DFT results

Compound	System	Method	Remark	ΔE_centroid(O K-edge), defect minus pristine at the same atom, mean of 6 sites bonded to 1 In, 1 Ga and 1 Zn [eV]	Defect-induced shift of the O K-edge XANES centroid for the same atom (mean of the 6 sites with 1 In + 2 Zn coordination) [eV]
a-InGaZnO4 (cooling rate 270 K/ps)	hydroxyl's O at interstitial H (charge +1)	LAK with a full core hole on r2SCAN geometries	such values missed their lab check; a learned potential made the glass; some sites include a lasting rearrangement of the glass	1.17	0.83